SrYCoO4(100) (I4mm, #107), 3.7 Å film / DFT-PBEsol / mean nearest-neighbor separation: 2.002 Å / slab thickness between the outermost nuclei: 2.569 Å / shortest interatomic contact: 1.856 Å
VNiSi(110) (F-43m, #216), 5.7 Å film / DFT-PBEsol / mean nearest-neighbor separation: 2.293 Å / slab thickness between the outermost nuclei: 3.931 Å / shortest interatomic contact: 2.259 Å
MoReS4 (Pmmn), sheet, 2 layers / PBE+D3(BJ) / mean nearest-neighbor separation: 2.386 Å / vertical distance between the top and bottom atoms: 9.313 Å / mean layer spacing: 6.026 Å
InBi (P4/nmm), (100) surface, 7.5 Å film / DFT-PBE / mean nearest-neighbor separation: 3.253 Å / slab thickness between the outermost nuclei: 4.948 Å / shortest interatomic contact: 3.190 Å
TiIrSi2 (P21/m), (010) surface, 8.0 Å film / DFT-PBEsol / mean nearest-neighbor separation: 2.410 Å / slab thickness between the outermost nuclei: 6.385 Å / shortest interatomic contact: 2.315 Å
PdTaNbS6 (Cm, #8), nanosheet, 1 layer / PBE+D3(BJ) / mean nearest-neighbor separation: 2.407 Å / vertical distance between the top and bottom atoms: 3.689 Å / unit-cell edge length a: 3.242 Å / length of lattice vector b: 18.09 Å
FeNi2(001) (I4/mmm, #139), 5.3 Å film / DFT-PBE / mean nearest-neighbor separation: 2.466 Å / slab thickness between the outermost nuclei: 3.417 Å / shortest interatomic contact: 2.466 Å
CoNi2Si6(001) (Immm, #71), 22.6 Å film / DFT-PBEsol / mean nearest-neighbor separation: 2.296 Å / slab thickness between the outermost nuclei: 20.81 Å / shortest interatomic contact: 2.244 Å